DFT results

According to TASK, interstitial-type H defect near the interface of an orthorhombic HfO2(100) layer on non-crystalline Al2O3 (3.5 Å deep in the amorphous Al2O3 measured from interface #1, number of bonds: 1 to O for charge +1 e, 2 to Al for charge -1 e) (remark: one site in one model; its depth differs with its charge; the same calculation in HSE06 missed its lab check) has an ε(+1/-1) − E_VBM (orthorhombic HfO2) of 3.50 eV. According to DFT (r2SCAN), the oxygen vacancy with an added hydrogen atom near the interface of orthorhombic HfO2(100) deposited on amorphous SiO2 (offset 0.3 Å from interface no. 1 toward the interior of the orthorhombic HfO2) (remark: one site in one model; a metastable level in HSE06; the passivant doesn't stay bonded at the defect; includes a wider rearrangement of the stack; its depth differs with its charge; the same calculation in HSE06 missed its lab check) has an ε(0/-1) − E_VBM (orthorhombic HfO2) of 2.62 eV.